{"formula": "Pb₅SnS₄Se₂", "sg": "P1", "case": "neutral Pb vacancy defect (site 2 of 5), simulation box of 36 atoms", "xc": "DFT (PBEsol)", "mean outward shift of the defect site's first shell of neighbours [Å]": 0.061, "largest shift of a host atom [Å]": 0.215}